reaction MoF6* + B* → MoF5* + BF* on Mo(110) precovered with 23.2 B per nm², simulation cell of 1.12 nm² in the surface plane / r2SCAN+rVV10//rev-vdW-DF2 (remark: the same calculation in rev-vdW-DF2 missed its lab check on clean surfaces' barriers; only an estimate, as no saddle converged; the top lies below the separated reactants or products) / reaction barrier referenced to the separately adsorbed reactants -0.24 eV
reaction CCHCH(O)CHCC* + O* → CCHCH(O)CCC* + OH* on the Ru(10-11) surface / optB88-vdW//rev-vdW-DF2 (remark: the same calculation in rev-vdW-DF2 missed its lab check; the barrier may be too low, as DFT didn't follow the whole path) / reaction barrier referenced to the separately adsorbed reactants 1.77 eV
reaction C2H2* + O* → CHC* + OH* on the Rh(111) surface / RPBE//rev-vdW-DF2 / reaction barrier referenced to the separately adsorbed reactants 1.84 eV
the reaction Ir(CH2CHCH2)3* + H* → Ir(CH2CHCH2)2* + CH3CHCH2* on Ir(111) / RPBE//rev-vdW-DF2 (remark: only an estimate, as no saddle converged) / reaction barrier referenced to the separately adsorbed reactants 0.87 eV